trigonal Ni2ScCaP2 in P-3m1
functional: DFT (r2SCAN)
quadrupole coupling size (Sc): 4.18 MHz
highest NQR line (Sc): 0.895 MHz
field gradient Vzz (Ni): 3.08 ×10²¹ V/m²
field gradient's asymmetry (Ni): 0.00
quadrupole coupling size (Ni): 12.1 MHz
highest NQR line (Ni): 6.03 MHz

monoclinic Fe2CeBr8 in C2/m
functional: r2SCAN+U+rVV10
largest spin moment within a sphere: 3.54 μB